formula & case & method & remark & result \\
\hline
S substituting for Ti at the metastable form of the coincidence interface of C54 TiSi2(001) with N-terminated TiN(111) & a single solute atom per 1.38 nm², 7:19 in-plane cell ratio, misoriented by 4.2°, TiN strained -3.1%/-3.6%, shortest axis taken as a and longest as c & DFT-PBEsol & not checked against measurements; an idealized interface, with no sites tried inside the TiN; the clean interface may be only metastable; the solute relaxes over 1 Å off that site & segregation energy from a substitutional site in bulk TiSi2 (negative if bound) (most stable site) -2.16 eV \\
zincblende InP & H at the P position & DD-RSH-CAM & - & distance from the H atom to its nearest neighbour, In (charge +2) 2.07 Å; displacement of the H atom from the lattice site (charge +2) 0.86 Å; distance from the H atom to its nearest neighbour, In (charge 0) 1.94 Å; displacement of the H atom from the lattice site (charge 0) 1.36 Å \\
the reaction CH3C(CH2)N* → CH2C(CH2)N* + H* on Si-terminated NiSi2(111) & - & rev-vdW-DF2 & not checked against measurements & reaction energy (each species adsorbed separately) 0.03 eV \\
interstitial F in amorphous InGaZnO4 (cooled at 270 K/ps) & charge -1, as a fluoride ion, with F bonded to In at 2.15 Å, In at 2.16 Å, In at 2.55 Å & DFT-r2SCAN & a learned potential made the glass & highest harmonic wavenumber of the defect's atoms, with the host held 432 cm-1; Bader charge of that F -0.80 e \\